Computed values

Ag3 Cl12 Li4 Rb1 (space group Im-3, No. 204) was studied in DFT-r2SCAN, where its V/N equals 21.6 A^3/atom.
Within r2SCAN+rVV10, Am1 Cl2 Se2 (space group C2/m, No. 12) is found to have an E_form of -1.50 eV/atom.
Au1 Mn1 Zr2 (space group P4/mmm, No. 123) was studied in DFT-r2SCAN, where its imaginary dielectric function ε_2 (interband only) at 3 eV equals 11 and its imaginary dielectric function ε_2 (interband only) at 5 eV equals 7.9.
Ag3 Ba2 Mg1 Sn4 (space group P-4m2, No. 115) was studied in DFT-r2SCAN, where its Fermi-level density of states g(E_F) in the presence of SOC equals 0.41 per eV per atom.
Within DFT-r2SCAN, In1 Mg5 Sc4 (space group C2/m, No. 12) is found to have an E_form of -0.15 eV/atom.
K2 O12 P4 Pb1 (space group I-4, No. 82) was studied in DFT-r2SCAN, where its m_e* (DOS) equals 7.5 m_0, its electron effective density of states (Nc) at 300 K equals 5.2e+20 per cm³, its energy separation to the next conduction band equals 0.18 eV, its valence-band hole effective mass equals 1.9 m_0, its density-of-states mass m_d* for holes equals 1.8 m_0 and its valence band effective density of states N_v at 300 K equals 5.9e+19 per cm³.
Ag1 N1 Pd1 Sr2 (space group P4/mmm, No. 123) was studied in DFT-r2SCAN, where its real part of the relative permittivity at 633 nm equals 5.2 and its imaginary part of the dielectric constant at a wavelength of 633 nm equals 9.0.
Ag3 Ba1 Zn2 (space group Cmcm, No. 63) was studied in DFT-r2SCAN, where its imaginary dielectric function ε_2 (interband only) at 3 eV equals 5.7 and its imaginary dielectric function ε_2 (interband only) at 5 eV equals 4.4.